compound  space group  case  functional  remark  calculated band gap [eV]
YbScBi4O8I2  I4/mmm, no. 139  -  r2SCAN  4f levels left out  0.00
Sr2Pd2Zn3 intermetallic  C2/m, no. 12  (110) face, film 11.4 angstroms in thickness  HSE06  -  0.00
gadolinium palladium antimonide GdPdSb2  P4/nmm, no. 129  (101) face, film 8.0 angstroms in thickness  HSE06  -  0.00
Sc3Cu intermetallic  Immm, no. 71  (010) face, film 7.1 angstroms in thickness  HISS  -  0.00
strontium calcium copper arsenide SrCaCu2As2  P-3m1, no. 164  (11-20) face, film 6.3 angstroms in thickness  HSE06  -  0.83
TiTa5W6 intermetallic  Immm, no. 71  (001) face, film 20.3 angstroms in thickness  HSE06  -  0.00
hafnium niobium carbide HfNb2C3  P-3m1, no. 164  (10-10) face, film 8.3 angstroms in thickness  HSE06  -  0.00
Ca2N2S(010)  C2/c, no. 15  film 7.7 angstroms in thickness  PBEsol  -  0.00
Ba2SrSnTe4  Amm2  -  TASK  -  1.56
SrCaAl4Po8  P422  -  HSE06  -  1.36
Ba2In2Bi2P  C2/m  (010) surface, 10.8 Å film  HISS  -  0.00
HfTa2Al2  P4/mbm  (101) surface, 10.8 Å film  HISS  -  0.00